Calculated properties

When a neutral Ga-on-Mn antisite in L10 MnGa in P4/mmm (32-atom cell, Ga-rich) is calculated with MACE-MPA-0 (machine-learned potential), the formation energy is 0.38 eV.